Computed values

With r²SCAN, we obtain for cleavage on the (100) plane of SiC (space group F-43m) (remark: this method missed its lab check; may depend on the slab's thickness; leaves out plastic flow and lattice trapping) a minimum Griffith mode-I fracture toughness over crack-front directions of 1.77 MPa m^0.5 and a Griffith fracture toughness K_Ic (max. over crack front orientations) of 1.80 MPa m^0.5.
With r²SCAN, we obtain for a Zn atom (bonded to 5 O; 2.21 Å from the defect) at an O vacancy (charge +2; the missing O was bonded to 2 In and 2 Zn; nearest metals Zn at 2.2 Å, In at 2.5 Å, Zn at 2.6 Å, In at 2.7 Å and Zn at 3.6 Å) in non-crystalline In–Ga–Zn oxide with [In]:[Ga]:[Zn] = 3:1:1 (remark: such values missed their lab check; a learned potential made the glass) a ⁶⁷Zn NQCC (C_Q) of 33.1 MHz and an asymmetry parameter of the nuclear quadrupole interaction of 0.29.
Calculations on outward diffusion of N at the Si-terminated ZrSi2(021) surface (axes c < a < b, the most weakly bound atom of an adsorbed layer of 4.9 N atoms/nm² (3 per cell), with the others left on the surface, from its most stable site 2.58 to 5.16 Å deep to that up to 2.58 Å deep) with BEEF-vdW + harmonic transition-state theory on rescaled rev-vdW-DF2 geometries and vibrations (remark: not checked against measurements; a lower route may have been missed) yield a common logarithm of the first-order rate constant (s⁻¹) at 200 °C of 8.0, a common logarithm of the first-order rate constant (s⁻¹) at 300 °C of 8.9 and a common logarithm of the first-order rate constant (s⁻¹) at 400 °C of 9.6.
With GGA-PBEsol, we obtain for diffusion of the pair of substitutional P and a vacancy on Ni sites along the Σ3 (111)[1-10] symmetric tilt grain boundary in CsCl-type NiAl (remark: not checked against measurements) a defect formation energy at the boundary minus that of the same defect in bulk NiAl of -1.42 eV.
Calculations on the reaction Hf(MeCp)N* → Hf(MeCp)* + N* on Hf/N-terminated HfN(100) with harmonic transition-state theory on rev-vdW-DF2 (remark: this method missed its lab check on barriers; the saddle has no imaginary mode on a rigid slab) yield a log10 of the forward rate constant in s⁻¹ at 200 °C of -16.1, a log10 of the forward rate constant in s⁻¹ at 300 °C of -11.1, a log10 of the forward rate constant in s⁻¹ at 400 °C of -7.6 and a log10 of the backward rate constant in site⁻¹ s⁻¹ at 300 °C and unit coverages of 10.9.
With r²SCAN ΔSCF on r²SCAN+rVV10 geometries, we obtain for a surface Hf atom (bonded to 6 O, and to N of the adsorbate; 3.2 Å below the adsorbate-free surface's top heavy atom) beside intact adsorbed SiH2(NMe2)2 on a-HfO2 with OH coverage of 6.7 nm⁻² (0.84 nm⁻² coverage) (remark: its lab check passed, but had no case like this; one small patch, and a learned potential made the glass; less sure for a transition metal in a compound) a Hf 4f7/2 binding energy shift relative to the substrate peak of 0.29 eV, a ΔBE_initial(Hf 4f7/2) vs. substrate peak of 0.27 eV and a final-state term of ΔE_B(Hf 4f7/2) relative to the substrate peak of 0.02 eV.
With optB88-vdW//rev-vdW-DF2, we obtain for CH3CH2OH on CH2CHCH2-precovered Rh(111) (3.0 CH2CHCH2/nm²) (surface cell area 1.01 nm²) (remark: the same calculation in rev-vdW-DF2 missed its lab check on clean surfaces) an E_ad (negative = bound) of -0.70 eV.
With transition-state theory on rev-vdW-DF2//r²SCAN+rVV10, we obtain for the etch step *RuO2 + *Cl → RuO2Cl(g) (the Ru is an adatom, and takes Cl from the terrace) on Ru(10-10) + 6.5 Cl nm⁻² (terrace) (0.92 nm² surface cell) (remark: not checked against measurements; its electronic state is in doubt; r2SCAN+rVV10's magnetism here may be an artefact; the products lie above the transition state) a log10[k(25 °C)/s⁻¹] for crossing the barrier of 5.2, a log10[k(250 °C)/s⁻¹] for crossing the barrier of 8.4 and a log10[k(600 °C)/s⁻¹] for crossing the barrier of 10.1.
With HSE, we obtain for the Ti-N pair (Ti_{Hf}–N_{O}) in zircon-type HfSiO4 (ground-state configuration in each charge state) (remark: not checked against measurements) a hydrostatic strain-induced shift in formation energy for charge state q = +1 at ΔV/V = -1.5%, with E_F at the valence band maximum of -78 meV, a hydrostatic strain-induced shift in formation energy for charge state q = +1 at ΔV/V = +1.5%, with E_F at the valence band maximum of 52 meV, a formation enthalpy change of the defect in charge state +1 with -2% equibiaxial strain in the (001) plane, Fermi energy at the valence-band edge of -302 meV, a formation enthalpy change of the defect in charge state +1 with +2% equibiaxial strain in the (001) plane, Fermi energy at the valence-band edge of 146 meV, a strain-induced shift in formation energy for the lowest-energy defect orientation, uniaxial stress along [100], -1% strain, q = +1, E_F = E_VBM of -80 meV and a strain-induced shift in formation energy for the lowest-energy defect orientation, uniaxial stress along [100], +1% strain, q = +1, E_F = E_VBM of 33 meV.
With rev-vdW-DF2, we obtain for NiCl2* → NiCl* + Cl* on H-precovered Ni/Si-terminated NiSi(111) (2.6 H/nm²) (surface cell area 1.16 nm²) (remark: the layer rearranges into a higher form than its reference, and a lower one may exist) a TS Ni···Cl distance (bond cleavage) of 3.16 Å, an imaginary frequency of the transition state (magnitude, rigid slab) of 92 cm⁻¹, a net QTAIM charge on the adsorbate in the transition state of -1.21 e and a ZPE correction to the forward barrier of -0.01 eV.
Calculations on the aqueous conversion of [Ca(C2H4O7P2)(H2O)5]²⁻ (capped octahedral, singlet, ligand bound by 2 phosphoryl O, protonated at alcohol O) to [Ca(C2H4O7P2)(H2O)5]²⁻ (pentagonal bipyramidal, singlet, ligand bound by 2 phosphoryl O, protonated at alcohol O) (ligand, in any protonation state: 1-hydroxyethane-1,1-diphosphonate) with ωB97M-V/SMD//B3LYP-D4 with 12 explicit outer waters and a learned potential's vibrations (remark: not checked against measurements; unsure by about 10 kJ/mol) yield a Gibbs energy change under standard-state conditions at 25 °C of 9.0 kJ/mol.
With r²SCAN, we obtain for an O atom (bonded to 2 Ga and 1 Zn at 1.83 to 2.01 Å) in amorphous Ga-Zn oxide (Ga:Zn = 1:1) (defect-free, quenched sample 4) (remark: such values missed their lab check; a learned potential made the glass) a ¹⁷O quadrupole coupling C_Q (eQV_zz/h) of 3.91 MHz and an asymmetry parameter of the nuclear quadrupole interaction of 0.60.
Calculations on Ta–O bond cleavage in TaO(OH)2-OTaO(OH)2 (Ta2O5 cluster model) by HF2⁻ and NH4⁺ in aqueous solution (route starting with metal binding of the new group, in 1 M pre-associated etchant with 3 extra explicit solvent waters) with r²SCAN-D4/SMD//B3LYP-D4 (remark: this method missed its lab check; the change with temperature is unreliable; rough, as its top isn't a saddle; the metal has fewer neighbors than in many solids, so may react far more easily than its film; the metal may hold too few waters; ωB97M-V's barriers on metals are below measured ones; forms with a further bridge, which can be much lower, were left out) yield a log10 of the reaction rate per bond in 1/s from the Eyring equation at 80 °C with the preassociated etchant complex at 1 M of 3.3.
With LAK on r²SCAN geometries, we obtain for an O atom (bonded to 2 In and 2 Ga; to 1 In and 2 Ga without the defect; 2.63 Å from the defect) at interstitial H (charge -1; as H on metal; nearest metals Ga at 1.6 Å, In at 2.3 Å, Zn at 2.7 Å, In at 2.8 Å and In at 3.3 Å) in non-crystalline In–Ga–Zn oxide with [In]:[Ga]:[Zn] = 3:2:1 (remark: such values missed their lab check; a learned potential made the glass; usually not the lowest form at this charge) a ¹⁷O quadrupole coupling C_Q (eQV_zz/h) of -3.39 MHz.
Calculations on O on As's site next to interstitial H in zinc-blende GaAs (space group F-43m) (net spin 1 μB at charge +1 and 0 μB at charge 0, in a metastable form at charge 0) with HSE (remark: one charge is never the lowest (negative U); it has rearranged away from the named sites) yield an E(1+/0) - E_VBM of 0.48 eV and an E_CBM - E(1+/0) of 0.87 eV.
With r²SCAN, we obtain for Ru substituting for Si at the coincidence interface of tetragonal MoSi2(110) with Ti-terminated TiN(111) (substitutional at the most loosely packed Si site, 0.71 nm² per solute, 4:9 supercell matching, rotation 0.1°, in-plane strain in TiN of 0.9% and 0.6%) (remark: not checked against measurements; an idealized interface, with no sites tried inside the TiN; may not be fully relaxed) an E_seg relative to a substitutional site in bulk MoSi2 (negative if bound) of -2.62 eV.
Calculations on Ag on Si's site next to interstitial H in diamond cubic Si (space group Fd-3m) (charge 0, spin 1, about C3v symmetry, nucleus: Ag with 1 H at 1.96 Å and 3 Si at 2.43 to 2.44 Å, part of the defect, 2.43 Å from the atom with the most spin) with PBEsol on HSE06 geometries (remark: not fully relaxed) yield a Voronoi atomic spin population ρ of 0.223 electrons.
With rev-vdW-DF2//r²SCAN+rVV10, we obtain for the reaction AlCl3* + pyridine(g) → AlCl3(py)* (py = pyridine) at a top Al atom (originally bonded to 3 O) on clean α-Al2O3(0001) surface (1.37 nm² surface cell) (remark: not checked against measurements; a state may be metastable) a reaction energy for uptake of the ligand of 1.10 eV.
Calculations on Mo(C6H6)(CO)3 adsorbed on Mo(110) precovered with 9.1 O per nm² (1.75 nm² cell) with optB88-vdW//rev-vdW-DF2 (remark: the same calculation in rev-vdW-DF2 missed its lab check on clean surfaces) yield an E_ad (negative = bound) of -4.15 eV.
Calculations on the reaction cyclo[CCHCHCHCH]* → CHCHCHCHC* on Al/Cu-terminated θ-CuAl2(101) with rev-vdW-DF2 (remark: this method missed its lab check) yield a forward activation barrier from the adsorbed reactant of 1.66 eV.
Calculations on Si–Si bond cleavage in the silicon cluster model SiH3-SiH3 by NH2O⁻ in aqueous solution (with 3 extra explicit water molecules and 1 M etchant, via an associative route) with r²SCAN-D4/SMD//B3LYP-D4 (remark: this method missed its lab check) yield a Gibbs free energy of association of the separated reactants into the reactant complex at 25 °C of 20.2 kJ/mol, a relative Gibbs energy of intermediate 1 (adduct, 25 °C, separated reactants = 0) of 9.8 kJ/mol, a relative free energy of the bond-cleaved second intermediate bearing a new group on its center (25 °C, sum of isolated reactants set to zero) of 50.6 kJ/mol, a ΔG(TS3, H transfer) vs. separated reactants at 25 °C of 43.4 kJ/mol and a relative Gibbs energy of the post-reaction complex (25 °C, separated reactants as zero) of -66.0 kJ/mol.
Calculations on the gas-phase proton-transfer reaction SiH2(OCH3)2 + H2 → SiH3OCH3 + CH3OH with transition-state theory with Eckart tunneling on ωB97M-V//ωB97X-D3(BJ) (remark: this method missed its lab check on rates) yield a log10 of the ratio of reaction rate to collision rate at 100 °C in the high-pressure limit of -33.4, a log10 of the ratio of reaction rate to collision rate at 200 °C in the high-pressure limit of -27.1, a log10 of the ratio of reaction rate to collision rate at 300 °C in the high-pressure limit of -23.0 and a log10 of the ratio of reaction rate to collision rate at 400 °C in the high-pressure limit of -20.0.
Calculations on an Al atom (bonded to 1 H at 1.69 Å and 4 O at 1.82 to 1.92 Å; bonded to the added H; 0.3 Å into the amorphous Al2O3 from the interface) at an O vacancy with added 2 H (charge +2; 1.8 Å into the amorphous Al2O3 from the interface) in a stack of amorphous Al2O3 film on amorphous SiO2 with HSE06 ΔSCF (remark: atoms' shifts narrowly missed their lab check; one small model of the interface; includes a wider rearrangement of the stack; the frozen core made Al's shifts 12% off in test molecules) yield an Al 2p binding energy shift with respect to the same atom without the defect of 1.62 eV.
Calculations on AlN (space group No. 216) (under uniaxial tension along [110], all other stress components relaxed) with r²SCAN yield a lateral strain in the [001] direction at 15% elongation of -12.1 %, a lateral strain in the [001] direction at 17.5% elongation of -15.0 %, a lateral strain in the [001] direction at 18.6% elongation of -16.3 % and a lateral strain in the [001] direction at 20% elongation of -18.3 %.
Calculations on an O atom (bonded to 1 In and 3 Zn at 1.96 to 2.17 Å) in amorphous In-Zn oxide (In:Zn = 1:2) (defect-free, quenched sample 6) with HSE06 on r²SCAN geometries (remark: such values missed their lab check; a learned potential made the glass) yield a ¹⁷O quadrupole coupling C_Q (eQV_zz/h) of -1.18 MHz.
Calculations on one impact of a neutral 25 eV Xe atom on amorphous SiO2 with 4.1 nm⁻² Si-CH3 (normal incidence, trajectory passing 0.98 Å from a H atom 1.2 Å above the top and 1.54 Å from a H atom 1.4 Å above the top, slab at 0 K, depth measured down from the host's highest atom, negative above it) with r²SCAN molecular dynamics (remark: the total energy wasn't well conserved; one trajectory, not a mean; a learned potential made the glass) yield an E_kin of the slab at 77.5 fs of 5.93 eV, an E_kin of the slab at 226.7 fs of 8.15 eV, an E_kin of the slab at 437.9 fs of 6.06 eV, an E_kin of the slab at 639.8 fs of 4.06 eV and an E_kin of the slab at 882.4 fs of 2.72 eV.
Calculations on the aqueous cleavage of the Sc-O bond of Sc(OH)F(H2O)-OSc(OH)2(H2O) (a cluster model of Sc2O3) by H3PO4 (3 further explicit waters, etchant at 1 mol/L, a path on which the metal first binds the new group) with PBE0-D3(BJ)/SMD//B3LYP-D4 (remark: this method missed its lab check; the metal has fewer neighbors than in many solids, so may react far more easily than its film; the metal may hold too few waters; ωB97M-V's barriers on metals are below measured ones; forms with a further bridge, which can be much lower, were left out) yield a Gibbs energy of activation at 25 °C taken as the largest increase from the reactants or any preceding minimum of 49.8 kJ/mol and a log10(k_Eyring/s⁻¹) per bond at 25 °C with 1 mol/L etchant of 4.1.
With optB86b-vdW on r²SCAN geometries, we obtain for a Ni atom occupying an Al lattice site (Ni_{Al}) in Ta2AlC (space group No. 194) (remark: not checked against measurements) a heat of solution of nickel (references: bulk Ni and bulk Al) of 0.83 eV.
With r²SCAN+rVV10, we obtain for an unsupported 6-cation-layer slab model of the rutile (P42/mnm) GeO2 (100) surface ((2×2) cell, 5 H2O(ads)/51 Å² on each side) (remark: not checked against measurements; some molecules are loosely bound and turn easily; sensitive to the arrangement of H; the k-mesh can miss a band edge) a mean electron affinity χ of the two faces, referenced to the bulk conduction band minimum of 4.09 eV.
With r²SCAN, we obtain for the N-Ga pair (N_{O}–Ga_{In}) in bixbyite In2O3 (space group No. 206) (charge +1, on the In site with 6 O at 2.13 to 2.23 Å, atom: O with 1 N at 1.56 Å and 2 In at 2.23 to 2.26 Å, 1.6 Å from the defect) a ground-state Bader charge of O of -0.93 e and a change in O Bader charge relative to the perfect crystal of 0.36 e.
With rev-vdW-DF2//r²SCAN+rVV10, we obtain for a neutral Al atom on Ge's site in adatom-reconstructed clean Ge(111)-2×2 (1.66 nm² surface cell) (remark: r2SCAN+rVV10 missed its lab check; may include the trapping of the dopant's carrier) an E_seg (layer 6 → adatom site), negative if favorable of -0.04 eV, an E_seg (layer 6 → layer 1, site beneath an adatom), negative if favorable of 0.10 eV, an E_seg(L6→L1, threefold), negative for favourable segregation of 0.67 eV, a total-energy difference E_2nd layer − E_6th layer of 0.36 eV and a total-energy difference E_3rd layer − E_6th layer of -0.09 eV.
With HISS, we obtain for N on O's site next to a vacancy of Ga in beta-Ga2O3 (space group C2/m) (on the Ga site with 4 O neighbours at a mean 1.84 Å and the O site with 3 Ga neighbours at a mean 1.87 Å, net spin 0 μB at charge +2 and 1 μB at charge +1) (remark: one charge is never the lowest (negative U); the same atoms are lower as another defect; it has rearranged away from the named sites; the host also self-traps holes; such barriers missed their lab check, and real ones can be far lower) a classical thermal barrier for hole capture from the 1D configuration-coordinate model, starting charge state +1 of 0.31 eV and a Marcus activation energy for hole capture by the defect in charge state +1 of 0.28 eV.